First-principles data

Formula	Space group	Method	Remark	E_form [eV/atom]
Ir2Si	Pnma	r²SCAN+SOC	-	-0.46
Ca₅AuZn₄	P4/mmm	SG4	doubtful: it includes the strain energy of another functional's geometry	-0.27
MgCu₂SiTeS₃	Pmn2₁	PBEsol	-	-0.58
Rb2NaP	P63/mmc	BLYP	-	-0.42
BaV₂F₁₂	P1	r²SCAN+D3(BJ)	-	-3.24
IrPtSn₄	P4/mmm	SCAN+rVV10	doubtful: it includes the strain energy of another functional's geometry	-0.47
Sn3Sb6Te7Se5	P1	LDA	doubtful: it includes the strain energy of another functional's geometry	-0.19
ScIn₃AlN₅	Imm2	vdW-DF3-opt1	doubtful: it includes the strain energy of another functional's geometry	-0.69
AuInBi	P63mc	PBEsol	-	-0.08
Hf2SnSe6	C2/m	r2SCAN	doubtful: it includes the strain energy of another functional's geometry	-1.14
Ta₂NbSbO₁₀	Pm	PBEsol	-	-2.36
La₃AlS₆	R3	PET-MAD-S 1.6 (machine-learned potential)	-	-2.11
RbHg	P1̄	LDA	doubtful: it includes the strain energy of another functional's geometry	-0.22
In₂TeSe	P3̄m1	r²SCAN+D3(BJ)	-	-0.54
Co₂Ni₃Al₅	C2/m	MACE-MPA-0 (machine-learned potential)	-	-0.63
SrO₃	Aea2	MACE-MPA-0+D3(BJ) (machine-learned potential)	-	-1.68
CaScCu₂Ga₂	P3̄m1	PBEsol	-	-0.47
CuClI	C2/m	TM	doubtful: it includes the strain energy of another functional's geometry	-0.43
ScAsS	P4/nmm	PBEsol	-	-1.43
Ba₂Al	C2/m	PET-OMAD-S (machine-learned potential)	-	-0.11
CaNiO₃	I4/mcm	PBEsol	doubtful	-1.64
MnCo₄Al₅	P4/mmm	MACE-MPA-0 (machine-learned potential)	-	-0.54
Sc₃SeS₂	Immm	r²SCAN+SOC	-	-2.03
Ag₂Ga₂SSe₃	C2	PBEsol	-	-0.44